DFT results

| Compound | Space group | System | Theory | Work function [eV] |
|---|---|---|---|---|
| orthorhombic Ca$_{3}$Ga$_{2}$Ge$_{2}$(010) | Immm | slab thickness = 11.1 Å | r2SCAN | 3.6 |
| BaSr$_{2}$Zn | - | (110)-oriented film, thickness: approx. 8 Å, indexing: ordered cell, substitution: K for outermost Ba | r2SCAN | 2.5 |